DFT results

| Crystal | Space group | System | Functional | Result |
|---|---|---|---|---|
| AsB3O6 | C2, #5 | +2% axial strain in the [001] direction | DFT (PBEsol) | atomic volume 11.1 Å³ per atom |
| Ti2CuZnSi4 | P-4m2, #115 | - | PET-OMAD-S (machine-learned potential) | bulk modulus K 128 GPa |
| Cd2SSe | R3m | - | PBEsol+U | electron effective mass m* 0.07 m_e |
| PZT 50/50 | P4/mmm, #123 | - | DFT (r2SCAN) | mass density 8.066 g/cm³; mean nearest-neighbor separation 2.149 Å; lattice parameter along the a axis 4.072 Å; unit cell dimension c 8.062 Å; mean distance between the lead site and the 12 closest atoms 2.871 Å |